Computed values

Crystal & Symmetry & Case & Theory & Remark & Radial force constant k$_{r}$ between B and each of its 4 nearest As neighbours [eV/Å²] \\
\hline
zinc-blende InAs & F-43m & B on In's site, neutral & DFT (PBEsol) & the host's gap nearly or wholly closes in this functional & 3.7 \\